{"formula": "tetragonal (P42/nmc) phase of Hf0.5Zr0.5O2 doped with Ca on 6.25% of cation sites, with 3.12% of the O sites vacant for charge compensation", "case": "+2% biaxial strain relative to the polar phase's (001) plane, lowest-energy orientation for this phase, one Hf15Zr15Ca2O62 SQS cell", "xc": "LDA", "remark": "not checked against measurements; the tetragonal cell is distorted, and is tetragonal only on average", "smallest pseudocubic lattice constant [angstrom]": 4.984, "middle pseudocubic lattice parameter [angstrom]": 5.102, "largest pseudocubic lattice parameter [angstrom]": 5.305}
{"formula": "amorphous ternary oxide containing indium and zinc in a mole ratio of 1 to 3", "case": "H on metal at an O vacancy holding two H (charge +2)", "xc": "r2SCAN", "remark": "such values missed their lab check, which had only other elements; a learned potential made the glass", "avg. absolute ²H QCC (C_Q, 4 sites) [MHz]": 0.045, "lower end of the range of ²H C_Q magnitudes at 4 sites [MHz]": 0.038, "²H quadrupole coupling e²qQ/h (C_Q), largest magnitude among 4 sites [MHz]": 0.052, "standard deviation (1σ) of the magnitude of the ²H quadrupolar coupling constant C_Q over 4 sites [MHz]": 0.006}
{"formula": "dimerized Si(100) (2×1) fully covered by OH/H pairs, one per dimer, with the OH groups in line along one side of the row", "case": "Si atom (in Cl2HSi; bonded to H and 2 Cl, and to O of the surface) of reacted SiHCl3 (split into Cl2H2OSi (with OH from the slab, with no bond to the surface) and Cl (on Si)), at a coverage of 0.85/nm²", "xc": "PBEsol ΔSCF on r2SCAN+rVV10 geometries", "remark": "not checked against measurements; other products may be lower", "Si 2p3/2 BE relative to that of Si coordinated to H and 3 Cl in SiHCl3 vapor [eV]": -2.20}
{"formula": "Hf(OEt)4 adsorbed on amorphous SiO2 with 4.1 F per nm²", "case": "molecularly adsorbed at 0.69 per nm²", "xc": "rev-vdW-DF2//r2SCAN+rVV10", "remark": "not checked against measurements; one small patch, and a learned potential made the glass; counts from the monomer, though the vapour can be largely dimers; the surface is metastable, as it has a lower form", "ΔE_ads (negative means binding) [eV]": -1.08}
{"formula": "gas-phase dissociation SiMe2(NHMe)⁺ → SiMe(NHMe)⁺ + CH3", "xc": "ωB97M-V//ωB97X-D3(BJ)", "remark": "not checked against measurements", "dissociation energy D_0 [eV]": 4.29}
{"formula": "the reaction SiH4* → SiH3* + H* on Si-terminated C54-TiSi2(111) precovered with 17.6 Ti per nm²", "case": "1.36 nm² cell", "xc": "RPBE//rev-vdW-DF2", "remark": "the program warned about an electronic state; the saddle is mainly another motion than the bond's breaking; the clean surface's value is doubtful; it binds differently on the clean surface", "ΔETS relative to the clean surface (gas-phase reference for both) [eV]": -0.17}
{"formula": "a free-standing (001) film of 6 cation layers cut from monoclinic (P21/c) ZrO2", "case": "with 2 NH3 taken up on each face per 27 Å² cell", "xc": "PBEsol on r2SCAN+rVV10 geometries", "remark": "not checked against measurements", "specific surface energy (mean of both faces, relative to the crystal and free NH3 at 0 K) [J/m²]": 0.30, "energy measured from the monoclinic (P21/c) bulk and a reservoir of free NH3 at 0 K [meV per cation]": 84.9, "average adsorption energy E_ads per NH3 molecule, referenced to the clean slab (negative if favourable) [eV]": -1.041}
{"formula": "gas-phase dissociation 1,3-C4F6 → C2F3 + C2F3", "case": "parent molecule: hexafluoro-1,3-butadiene", "xc": "r2SCAN-D4//ωB97X-D3(BJ)", "remark": "not checked against measurements", "bond dissociation energy at 0 K [eV]": 5.15}
{"formula": "CH3NH2 adsorbed on θ-CuAl2(001) with Al termination", "xc": "optB88-vdW//rev-vdW-DF2", "remark": "the same calculation in rev-vdW-DF2 missed its lab check on binding energies", "harmonic Gibbs free energy of adsorption at 10 Pa and 200 °C [eV]": 0.11, "harmonic Gibbs free energy of adsorption at 10 Pa and 300 °C [eV]": 0.35, "harmonic Gibbs free energy of adsorption at 10 Pa and 400 °C [eV]": 0.59}
{"formula": "Ir(111) surface with a 1/4 ML (2×2) oxygen overlayer in fcc hollow sites", "case": "I atom (in HfI3; bonded to Hf, and to Ir of the surface; one of 2 alike) of reacted HfI4 (split into HfI3 (on Ir and O) and I (on Ir)), at a coverage of 0.98/nm²", "xc": "r2SCAN ΔSCF on r2SCAN+rVV10 geometries", "remark": "its lab check passed, but had no case like this; other products may be lower", "I 3d5/2 BE (vs. EF, one-point calibration to experiment) [eV]": 619.01}
{"formula": "an O vacancy in amorphous Ga-Zn oxide (Ga:Zn = 5:1)", "case": "174-atom sample no. 6", "xc": "DD-PBE0 + transition-state theory with r2SCAN prefactors", "remark": "a learned potential made the glass; not checked against measurements", "base-10 logarithm of the defect diffusivity in cm²/s at 100 °C in the +2 charge state": -26.6, "base-10 logarithm of the defect diffusivity in cm²/s at 200 °C in the +2 charge state": -20.9, "base-10 logarithm of the defect diffusivity in cm²/s at 300 °C in the +2 charge state": -17.3, "base-10 logarithm of the defect diffusivity in cm²/s at 400 °C in the +2 charge state": -14.7}
{"formula": "CaF2 (calcium difluoride)", "sg": "Fm-3m, #225", "case": "Ca monovacancy paired with the F self-interstitial (V(Ca)–F(i)), defect charge of -1", "xc": "r2SCAN", "2-atom average of the Ca net atomic charge (Bader) at 3.7 Å from the defect center [e]": 1.68, "4-atom average of the Ca net atomic charge (Bader) at 3.8 Å from the defect center [e]": 1.69}
{"formula": "beta-trisilicon tetranitride", "sg": "P6_3/m, #176", "case": "substitutional P impurity at the Si site (PSi), q = -1, P relaxed off-site to a vacancy–interstitial-like geometry, no electron–phonon scattering, defect density 1e20 cm⁻³, isotropic average", "xc": "HSE06 (partly with r2SCAN force constants) + T-matrix and Boltzmann transport", "remark": "the same calculation in r2SCAN missed its lab check on dopants that give free carriers; the defect's scattering is probably a little low; this method makes the pure crystal's conductivity far too high", "kL (T = 300 K, boundary scattering length 20 nm) [W m⁻¹ K⁻¹]": 18.3, "kL (T = 300 K, boundary scattering length 100 nm) [W m⁻¹ K⁻¹]": 37.4, "kL (T = 300 K, boundary scattering length 1000 nm) [W m⁻¹ K⁻¹]": 72.4}
{"formula": "one Ag atom on free-standing monolayer h-BN with a single B vacancy", "xc": "rev-vdW-DF2 on r2SCAN+rVV10 geometries", "remark": "not checked against measurements; assumes that the spin changes freely; leaving the opening costs more", "ΔE‡ for passage through the sheet, relative to the landing site [eV]": 1.17}
{"formula": "non-crystalline InGaZnO4 formed by cooling at 3 kelvin per picosecond", "case": "O atom (bonded to 2 In and 1 Ga at 1.88 to 2.35 Å), defect-free, melt-quenched sample 3", "xc": "r2SCAN with semicore states", "remark": "such values missed their lab check; a learned potential made the glass; the sign means little, as η is near 1", "¹⁷O quadrupole coupling C_Q (eQV_zz/h) [MHz]": 4.45}
{"formula": "a shorted capacitor of polar (Pca21) Hf0.5Zr0.5O2 (001) between O-ended RuO2(100) electrodes", "case": "8 cation planes thick, ordered alloy, rutile RuO2 strained to fit the film, abrupt single-domain model, polarization counted from cubic fluorite, polarized from bottom to top, with one O vacancy in the outermost layer at the bottom interface, one per 79 Å², neutral cell, planes counted from the interface that the polarization points away from", "xc": "r2SCAN+rVV10", "remark": "not checked against measurements; the film became distorted at an interface", "LDOS at EF (cation plane 1) [per eV per cation]": 0.037, "LDOS at EF (cation plane 2) [per eV per cation]": 0.0018, "LDOS at EF (cation plane 3) [per eV per cation]": 0.00022, "LDOS at EF (cation plane 4) [per eV per cation]": 1.6e-05, "LDOS at EF (cation plane 5) [per eV per cation]": 1.4e-05, "LDOS at EF (cation plane 6) [per eV per cation]": 0.00016}
{"formula": "V_O with added N near the a-HfO2/a-In2O3 interface", "case": "at a depth of 0.0 Å in amorphous HfO2 from interface 1", "xc": "r2SCAN", "remark": "one site in one model; a metastable level in HSE06; the same calculation in HSE06 missed its lab check", "(+1/0) charge transition level above the VBM of amorphous In2O3 [eV]": 0.99, "(0/-1) charge transition level above the VBM of amorphous In2O3 [eV]": 0.90}
{"formula": "NiAl (nickel monoaluminide)", "sg": "Pm-3m, #221", "case": "step along [011] on the Al-ended (100) surface, unreconstructed, one layer high, from the vicinal (6 -1 1) surface with terraces 12.2 Å wide, third lowest-energy edge termination in PBEsol at midway chemical potentials, whose least coordinated atom is Al with 4 neighbours, with 1 more Al atom per period than the crystal and its terraces would have, for the Al atom with 8 neighbours within 2.98 Å", "xc": "PBEsol", "outward displacement from the bulk position normal to the vicinal surface [angstrom]": -0.11, "average bond length change relative to bulk [%]": -0.3}
{"formula": "gas-phase reaction MoCl5 + cyclo[OSiH2OSiH2OSiH2OSiH2] → Mo(OSiH2OSiH2OSiH2OSiH2Cl)Cl4", "case": "second reactant: a molecular model of a siloxane ring of four Si; surface modeled: silica", "xc": "r2SCAN-D4//ωB97X-D3(BJ)", "remark": "not checked against measurements", "activation enthalpy at 298 K relative to the separated reactants on the doublet surface [kJ/mol]": 46.8}
{"formula": "a shorted capacitor of polar (Pca21) Hf0.5Zr0.5O2 (001) between Mo(110) electrodes", "case": "8 cation planes thick, ordered alloy, bcc Mo strained to fit the film, abrupt single-domain model, polarization counted from cubic fluorite, with 1 O removed for each outermost cation at its top interface, at the top electrode", "xc": "RPBE on r2SCAN+rVV10 geometries", "remark": "the same calculation in r2SCAN+rVV10 missed its lab check; includes any change in the interface's bonding", "electron barrier with polarization pointing away from the electrode minus that with it pointing toward the electrode [eV]": 0.85}
{"formula": "Re on Mo's site beside O on S's site in free-standing monolayer 2H-MoS2", "xc": "HSE06", "remark": "the spin is unsure; such sites, shapes and spins missed their lab check", "net magnetic moment from spin at q = -1 [μB]": 0.0}
{"formula": "gas-phase reaction MoO2(acac)2 → MoO(acac)2 + O", "case": "acac: acetylacetonato", "xc": "CCSD(T)//PBE0-D3(BJ)", "remark": "not checked against measurements; a ground state's spin is unsure", "bond dissociation enthalpy at 298 K [kJ/mol]": 529.3}
{"formula": "the gas-phase dissociation InH2I → InH2 + I", "xc": "CCSD(T)//ωB97X-D3(BJ)", "remark": "not checked against measurements", "bond dissociation energy at 0 K [eV]": 3.03}
{"formula": "(110) CuCl surface", "case": "ligand transfer Cl* + H(Me2amd) → Me2amd* + HCl (Me2amd = N,N'-dimethylacetamidinate), which hands Me2amd to a top Cu atom (originally bonded to 3 Cl), A = 1.60 nm² per surface cell", "xc": "ωB97M-V//r2SCAN+rVV10", "remark": "r2SCAN+rVV10 missed its lab check on barriers; a higher saddle may lie on the way; the product has a lower form; the whole slab distorted, so it may not be the real surface", "overall activation barrier including product desorption (maximum energy increase from any state to a subsequent one) [eV]": 1.92}
{"formula": "CHNH adsorbed on Ni(111)", "xc": "optB88-vdW//rev-vdW-DF2", "remark": "the same calculation in rev-vdW-DF2 missed its lab check", "reaction energy to form it from the gases CH4, NH3 and H2 [eV]": 1.23}
{"formula": "SiC (carborundum)", "sg": "P6_3mc, #186", "case": "(10-11) facet, 4H polytype, 15.5 Å slab, relaxed in the 1×1 cell, cut between atomic planes 0.48 Å apart, with Si outermost on one side and C on the other, on the side cut with C outermost, for the C atom 0.99 Å below the outermost atom", "xc": "r2SCAN", "remark": "may depend on the slab's thickness", "out-of-plane displacement Δz from the bulk site (positive outward) [angstrom]": 0.25, "in-plane displacement from the bulk position [angstrom]": 0.17, "Bader effective charge Q [e]": -2.62, "shortest C-Si interatomic distance [angstrom]": 1.844, "atomic moment μat [μB]": 0.00}
{"formula": "the gas-phase reaction Al(CH3)I2 → AlI + CH3I", "xc": "r2SCAN-D4//PBE0-D3(BJ)", "remark": "not checked against measurements", "ΔHr(T = 298 K) [kJ/mol]": 279.5}
{"formula": "HfO2 (amorphous, 6.7 surface F per nm²)", "case": "(dimethylamino)trimethylsilane adsorbed, slab cell with a surface area of 1.19 nm²", "xc": "rev-vdW-DF2//r2SCAN+rVV10", "remark": "not checked against measurements; one patch of a glass that a learned potential made; the slab has a lower form", "adsorption energy of the intact molecule, negative when bound [eV]": -1.28}
{"formula": "*CH3CHO → *CH3CO + *H over Mo(110)", "xc": "harmonic transition-state theory on RPBE//rev-vdW-DF2", "log10 of the forward rate constant in s⁻¹ at 200 °C": 11.1, "log10 of the forward rate constant in s⁻¹ at 300 °C": 11.5, "log10 of the forward rate constant in s⁻¹ at 400 °C": 11.8, "log10 of the backward rate constant in site⁻¹ s⁻¹ at 300 °C and unit coverages": 5.8, "log10 of the reaction probability per incident gas molecule at 300 °C": 0.0}
{"formula": "gas-phase dissociation MoO2Cl(OiPr)⁺ → MoO2(OiPr) + Cl⁺", "xc": "ωB97M-V//ωB97X-D3(BJ)", "remark": "not checked against measurements; the ion is at best metastable", "dissociation energy D_0 [eV]": 6.98}
{"formula": "process ClO2F(g) + e⁻ → ClOF(g) + O⁺(g) + 2e⁻", "xc": "r2SCAN-D4//ωB97X-D3(BJ)", "remark": "not checked against measurements", "minimum energy thermochemically required for the reaction at 0 K [eV]": 17.06}
{"formula": "TaAs (tantalum monoarsenide)", "sg": "I4_1md, #109", "case": "free-standing 1.8 nm thick (112) film, Ta-terminated upper face, dissimilar lower face, 16 atomic layers", "xc": "PBEsol on rescaled r2SCAN geometries", "remark": "functionals differ widely on its moments", "highest atom-resolved magnetic moment [μB]": 0.00}